Computed values

Task: estimate the DFT-r2SCAN result for Cs3BaBiZrTe3 in P21/c, #14.
Answer: ρ_calc 4.33 g cm⁻³, energy above the lowest-energy combination of other phases 98 meV per atom and cohesive energy (E_coh) 3.29 eV/atom

Task: estimate the DFT-r2SCAN result for Sc2B2Se in P-6m2, #187.
Answer: ρ_calc 4.61 g cm⁻³, energy above the lowest-energy combination of other phases 137 meV per atom and N(EF) 0.39 per eV per atom

Q: What does DFT-r2SCAN give for KW3S3 in P63/m, #176?
A: The ρ_calc is 7.51 g cm⁻³, the energy above the lowest-energy combination of other phases is 55 meV per atom and the cohesive energy (E_coh) is 5.52 eV/atom.

Task: estimate the r2SCAN+D4 result for SbTe in R-3m, #166.
Answer: ρ_calc 6.52 g cm⁻³, energy above the lowest-energy combination of other phases 62 meV per atom and N(EF) 0.50 per eV per atom

Task: estimate the DFT-r2SCAN result for Th3Ni3Sb4 in I-43d, #220.
Answer: ρ_calc 10.15 g cm⁻³, energy above the lowest-energy combination of other phases -184 meV per atom and cohesive energy (E_coh) 5.20 eV/atom

Task: estimate the DFT-r2SCAN result for HfTi3 in P6/mmm, #191.
Answer: ρ_calc 7.16 g cm⁻³, cohesive energy (E_coh) 5.11 eV/atom and N(EF) 0.613 per eV per atom

Task: estimate the r2SCAN+rVV10 result for Sn2SbAs3 in P-3m1, #164.
Answer: ρ_calc 6.83 g cm⁻³, energy above the lowest-energy combination of other phases 41 meV per atom, cohesive energy (E_coh) 3.18 eV/atom and N(EF) 0.42 per eV per atom

Q: What does DFT-r2SCAN give for Be3SiP2Se2 in P-4m2?
A: The ρ_calc is 3.37 g cm⁻³, the energy above the lowest-energy combination of other phases is 8 meV per atom and the cohesive energy (E_coh) is 4.17 eV/atom.

Q: What does DFT-r2SCAN give for beryllium telluride in P42/mnm, #136?
A: The ρ_calc is 4.77 g cm⁻³, the energy above the lowest-energy combination of other phases is 70 meV per atom and the cohesive energy (E_coh) is 3.43 eV/atom.
Experimentally, BeTe (F-43m) has a density of 5.09 g/cm³ and a cohesive energy of 661 kJ/mol (heats of formation).

Task: estimate the DFT-r2SCAN result for FePd3 in R-3m, #166.
Answer: ρ_calc 10.82 g cm⁻³, energy above the lowest-energy combination of other phases 4 meV per atom, cohesive energy (E_coh) 4.40 eV/atom and N(EF) 0.46 per eV per atom

Q: What does r2SCAN+D4 give for CuGa2F7 in C2/c, #15?
A: The ρ_calc is 4.54 g cm⁻³ and the energy above the lowest-energy combination of other phases is 78 meV per atom.

Task: estimate the DFT-r2SCAN result for Ca4InO5 in I4/m, #87.
Answer: ρ_calc 4.20 g cm⁻³, energy above the lowest-energy combination of other phases 124 meV per atom, cohesive energy (E_coh) 5.26 eV/atom and N(EF) 0.09 per eV per atom